Within r2SCAN+rVV10, an Ir<sub>Ge</sub> center in Ge<sub>4</sub>SeS<sub>3</sub> (space group No. 2) (ordered alloy, Wyckoff position 2i with 2 S and 1 Se neighbors at an average distance of 2.48 Å) (remark: the spin is unsure) is found to have a local moment on the Ir atom (charge -2, in its PAW sphere) of 0.21 μB.